Calculated properties

Calculations on the (010) surface of Ca2MnBiO6 in C2/m (8.3 Å film) with HSE06 (remark: not the ground state) yield a density of states within about 0.2 eV of the Fermi level of 0.089 states/eV per atom, a spin polarisation near the Fermi level of 100 % and a largest spin moment on one atom of 2.894 μB.
With HSE06, we obtain for the (100) surface of Zn3CuSr in Cmcm, no. 63 (12.0-Å-thick slab) a density of states within about 0.2 eV of the Fermi level of 0.522 states/eV per atom.
With HSE06, we obtain for the (110) surface of Ag4Au5Pt in P4/mmm, no. 123 (8.1-Å-thick slab) (remark: doubtful) a density of states within about 0.2 eV of the Fermi level of 0.291 states/eV per atom.
With vdW-DF3-opt2, we obtain for AgIr3Sc4 in R-3m, no. 166 a density of states within about 0.2 eV of the Fermi level of 0.496 states/eV per atom.
With LDA, we obtain for the (110) surface of AlAgYLa in P4mm, no. 99 (10.1-Å-thick slab) a density of states within about 0.2 eV of the Fermi level of 0.982 states/eV per atom.
With HSE06, we obtain for Al3ZnCa3Ge2 in P-62m, no. 189 a density of states within about 0.2 eV of the Fermi level of 0.266 states/eV per atom.
With BLYP, we obtain for a (010)-oriented film of Ir2CaB2 (approximately 9 Å thick) a density of states within about 0.2 eV of the Fermi level of 0.408 states/eV per atom.
Calculations on the (10-11) surface of CaPt6B2 in P6/mmm (10.8 Å film) with r2SCAN yield a density of states within about 0.2 eV of the Fermi level of 0.466 states/eV per atom.
Calculations on Ga2Ca3Ge2 in Immm, no. 71 with GAM yield a density of states within about 0.2 eV of the Fermi level of 0.343 states/eV per atom.
With HSE06, we obtain for the (010) surface of IrTi3 in Immm, no. 71 (8.8-Å-thick slab) a density of states within about 0.2 eV of the Fermi level of 0.757 states/eV per atom.
Calculations on the (010) surface of Mn6V5Si in Cmmm, no. 65 (18.0-Å-thick slab) with PBEsol (remark: doubtful) yield a density of states within about 0.2 eV of the Fermi level of 0.732 states/eV per atom, a spin polarisation near the Fermi level of -8.63 % and a largest spin moment on one atom of 1.261 μB.
Calculations on a (110)-oriented film of Rh4RuHf5 (≈9 Å thick, Rh → Cu substitution at the outermost Rh sites) with SOGGA yield a density of states within about 0.2 eV of the Fermi level of 1.026 states/eV per atom.